At the r²SCAN+rVV10 level, a free-standing (100) slab of tetragonal (P42/nmc) ZrO₂ with 8 cation layers (indexing cell: 3.6 × 3.6 × 5.2 Å, surface substitution: O → 2 F, count on each face: 2 per 37 Å² cell) (remark: not checked against measurements) shows a mean F–cation distance for F atoms bonded to 1 cation at the surface of 1.89 Å, an average atoms-in-molecules (AIM) charge per surface F atom bonded to 1 cation of -0.66 e, an average surface M–F_3c bond length of 2.31 Å, a mean net Bader charge of surface F coordinated to 3 metal atoms of -0.79 e, an average surface M–O_3c bond length of 2.10 Å and a mean net Bader charge of surface O coordinated to 3 metal atoms of -1.29 e.